{"compound": "Sc2HfN3", "space_group": "P-3m1, trigonal", "method": "Ziman's formula (on r²SCAN's electron-phonon coupling, with PBEsol's spin-orbit correction)", "(1/ρ)(dρ/dT) of the phonon-limited resistivity at 300 K in r2SCAN with any SOC correction [% per K]": 0.493}
{"compound": "LaLuTe2", "space_group": "R-3m", "system": "spin-orbit: if heavy", "method": "Ziman's formula (on r²SCAN's electron-phonon coupling, with PBEsol's spin-orbit correction)", "(1/ρ)(dρ/dT) of the phonon-limited resistivity at 300 K in r2SCAN with any SOC correction [% per K]": 0.339}